Within GGA-PBEsol, GaAlN2 (space group R-3m) (uniaxial strain ε = +1.6% along [0001]) is found to have a calculated minimum vertical band gap of 2.714 eV.
Within WC, B2AsSb (space group P-4m2) is found to have a calculated minimum vertical band gap of 0.830 eV.